First-principles data

At the PW91 level, a two-dimensional structure of GeBiInTe4 (-1.2% uniaxial strain along the shortest lattice vector) (remark: doubtful: the cells may differ in a second way, such as a distortion that only some of them made, so their differences needn't come from the stated change) shows an ionization potential of 5.01 eV. At the PBE+SOC level, a two-dimensional structure of Sc2Se2Te (strained +1.2% along both in-plane axes) shows an ionization potential of 5.48 eV. At the HSE03 level, a two-dimensional structure of NiClI (strained +0.5% along both in-plane axes) (remark: doubtful) shows an ionization potential of 6.52 eV. At the HSE06@PBE level, a two-dimensional structure of SnZnTe2 (strained +3% along both in-plane axes) (remark: doubtful) shows an ionization potential of 5.88 eV. At the LDA level, a two-dimensional structure of BiSbSe3 (strained +2% along both in-plane axes) shows an ionization potential of 5.78 eV. According to PBE, a two-dimensional structure of GdLuBr6 has an ionization potential of 7.51 eV. At the PBE level, a two-dimensional structure of Bi2BrICl4 (remark: doubtful) shows an ionization potential of 7.25 eV. According to r²SCAN, a two-dimensional structure of Sn2PtSSe5 (remark: doubtful) has an ionization potential of 5.98 eV. According to LDA, a two-dimensional structure of Mo3WS8 (strained +0.8% along both in-plane axes) has an ionization potential of 6.16 eV. At the r²SCAN level, a two-dimensional structure of Sn2SSe3 (remark: doubtful) shows an ionization potential of 6.29 eV. At the r²SCAN level, a two-dimensional structure of CuBrCl shows an ionization potential of 6.71 eV. At the PBEsol level, a two-dimensional structure of CdPb3O4 (remark: doubtful) shows an ionization potential of 3.88 eV.